1. Ti2Ta2Ge3Si5 (C2), neutral Si vacancy (next to 1 Ge, 4 Si, 3 Ta and 2 Ti), 24-atom cell: r2SCAN mean outward shift of the defect site's first shell of neighbours -0.013 Å, largest shift of a host atom 0.157 Å
2. BiSb₂ScTe₆ (#8), neutral vacant Sb site (Vac(Sb)) (site 1 of 2), 30-atom cell: r2SCAN+D3(BJ) mean outward shift of the defect site's first shell of neighbours 0.022 Å, largest shift of a host atom 0.200 Å
3. rubidium tellurate (#139), neutral vacant Rb site (Vac(Rb)), 35-atom cell: r2SCAN mean outward shift of the defect site's first shell of neighbours 0.040 Å, largest shift of a host atom 0.085 Å
4. Al₅PSb₄ (#82), neutral Sb on the Al site (Sb(Al)) (next to 4 Sb), 40-atom cell: r2SCAN mean outward shift of the defect site's first shell of neighbours 0.271 Å, largest shift of a host atom 0.272 Å
5. TaPt2S2Se4 (Cm), neutral S vacancy (next to 2 Pt and 1 Ta), 27-atom cell: r2SCAN+D3(BJ) mean outward shift of the defect site's first shell of neighbours 0.008 Å, largest shift of a host atom 0.378 Å
6. FeIrO4 (I41md), neutral Fe vacancy, 24-atom cell: PBEsol mean outward shift of the defect site's first shell of neighbours 0.146 Å, largest shift of a host atom 0.232 Å
7. Nb₃Ta₁₃ (#38), neutral vacant Ta site (Vac(Ta)) (site 2 of 7), 32-atom cell: r2SCAN mean outward shift of the defect site's first shell of neighbours -0.154 Å, largest shift of a host atom 0.165 Å
8. KS₂Ti (#160), neutral vacant K site (Vac(K)), 28-atom cell: r2SCAN mean outward shift of the defect site's first shell of neighbours 0.010 Å, largest shift of a host atom 0.140 Å
9. MgPd₆Sc (#123), neutral Mg on the Sc site (Mg(Sc)), 32-atom cell: r2SCAN mean outward shift of the defect site's first shell of neighbours -0.008 Å, largest shift of a host atom 0.009 Å
10. Cl₈Hg₂PdRb₂ (#12), neutral Pd on the Hg site (Pd(Hg)), 26-atom cell: HSE06 mean outward shift of the defect site's first shell of neighbours -0.007 Å, largest shift of a host atom 0.937 Å
11. Al₃CuNiPt (#156), neutral vacant Al site (Vac(Al)) (next to 6 Al, 3 Cu, 2 Ni and 3 Pt), 36-atom cell: r2SCAN mean outward shift of the defect site's first shell of neighbours -0.157 Å, largest shift of a host atom 0.937 Å
12. AlInMg (#107), neutral Mg on the Al site (Mg(Al)), 27-atom cell: r2SCAN mean outward shift of the defect site's first shell of neighbours 0.036 Å, largest shift of a host atom 0.077 Å